Simulation summary

Nb20Cs4S41 in R3m by r2SCAN+rVV10 -> formation energy -1.32 eV per atom
CuPdTa8 in P4/m, no spin by r2SCAN+rVV10 -> formation energy 0.01 eV per atom
LiMoO3 in R3c by r²SCAN -> formation energy -2.19 eV per atom
TaTi3N5 in Cmmm by r²SCAN -> formation energy -1.59 eV per atom
MgCdSn2As4 in I-4 by r²SCAN -> formation energy -0.31 eV per atom
CuSr2SIF2 in P4/nmm by r²SCAN -> formation energy -2.65 eV per atom
TaSe2 in Ama2 by r2SCAN+D4 -> formation energy -0.94 eV per atom
Nb4O3N in Pm-3n by r²SCAN -> formation energy -1.97 eV per atom
SnZr in P4/mmm by r²SCAN -> formation energy -0.44 eV per atom
eta2-AlCu by r²SCAN -> formation energy -0.24 eV per atom; vs experiment: formation enthalpy = -9.8 kcal/mol, or -0.212 eV/atom (298 K)
Au2CuZr6 in P-62m by r²SCAN -> formation energy -0.27 eV per atom
AlBe2CuTe4 in Pmn21 by r2SCAN+rVV10 -> formation energy -0.41 eV per atom
WCuAgTe4 in I222 by r2SCAN+rVV10 -> formation energy -0.01 eV per atom
Cs4TeO5 in I4 by r²SCAN -> formation energy -1.54 eV per atom
AlIrTa2O8 in Cmm2 by PBE0 -> formation energy -2.52 eV per atom
NaRbCsPO4 in P213 by r²SCAN -> formation energy -2.34 eV per atom